Computed values

At the HISS level, a N_i center in 4H-SiC (overall spin moment 0 μB when the defect charge is +1, 1 μB when it is 0) (remark: such values missed their lab check) shows a spectral width of the emission at T = 0 K (e⁻ capture, initial q = +1) of 0.52 eV and a PL band width W(0 K) for hole capture by the 0 state of 0.48 eV. At the hybrid DFT (HSE06) level, La_Hf-H_i in baddeleyite-type HfO2 (M_tot = 1 μ_B at q = -1, M_tot = 0 μ_B at q = -2, metastable state at q = -1) (remark: one charge is never the lowest (negative U); such values missed their lab check) shows a spectral width of the emission at T = 0 K (e⁻ capture, initial q = -1) of 0.56 eV. According to HISS, a Mo_i center in GaN (overall spin moment 3 μB when the defect charge is +3, 2 μB when it is +2) (remark: such values missed their lab check) has a spectral width of the emission at T = 0 K (e⁻ capture, initial q = +3) of 0.41 eV and a PL band width W(0 K) for hole capture by the +2 state of 0.42 eV. According to HISS, a Se_O center in low quartz (SiO2) (M_tot = 1 μ_B at q = -1, M_tot = 0 μ_B at q = -2, metastable state at q = -1) (remark: one charge is never the lowest (negative U); such values missed their lab check) has a spectral width of the emission at T = 0 K (e⁻ capture, initial q = -1) of 0.56 eV and a PL band width W(0 K) for hole capture by the -2 state of 0.55 eV.